{"compound": "freestanding (001)-oriented ZrO2 thin film 6 cation layers thick, cut from the ferroelectric orthorhombic Pca2_1 phase", "system": "polar c axis, 1×2 cell, 2 OH⁻ on the P+ face, 2 H⁺ on the P− face and 1 Ti_Zr per 53 Å², Ti in the P+ surface cation layer", "method": "r2SCAN+rVV10", "remark": "not checked against measurements", "mean Ti ECoN": 4.2, "mean distance from Ti to its bonded neighbours [Å]": 1.868, "mean Ti Bader charge [e]": 2.25, "average change in the vectors between bonded atoms far from any dopant [Å]": 0.00}